* h-BN [P6₃/mmc], Hᵢ defect, at the measured lattice, charge 0, spin 1/2, about C3v symmetry, nucleus: B with 3 N at 1.44 to 1.45 Å, 2.94 Å from the atom with the most spin, mean of 6 alike: r²SCAN on HSE06 geometries (remark: this charge is never the stable one; in a test radical the isotropic part was over 25% off the all-electron value) isotropic ¹¹B hyperfine coupling a -4.59 MHz, axial ¹¹B hyperfine coupling b (A∥ = a + 2b) 0.64 MHz